First-principles data

crystal & system & theory & O–Si separation averaged over 2 neighbours of the defect's oxygen atom (64-site supercell, single-k-point sampling) [angstrom] \\
\hline
Si & ($\mathrm{O_{i}}$–$\mathrm{S_{Si}}$) defect complex, charge state +2, Cs symmetry & PBEsol at r2SCAN's lattice & 1.632 \\